Simulation summary

Crystal	Symmetry	Functional	Remark	Total magnetic moment per atom [μ_B/atom]
Er₃ScS₆	P2₁/m, #11	r2SCAN+rVV10	4f moments left out	0.00
Sr2CrNbO6	Fm-3m	DFT (r2SCAN)	-	0.00
Ti₂NiB₂	Cmmm, #65	r2SCAN+rVV10	the magnetic order is undecided	0.00
Sc₄Sb₃Te	P6₃/mmc, #194	r2SCAN+rVV10	-	0.00